Simulation summary

amorphous HfO2 with 6.7 OH per nm², tris(cyclopentadienyl)lanthanum adsorbed, 1.19 nm² cell by HSE06-D3(BJ)//r2SCAN+rVV10 (remark: not checked against measurements; one patch of a glass that a learned potential made) -> molecular adsorption energy (negative if bound) -1.85 eV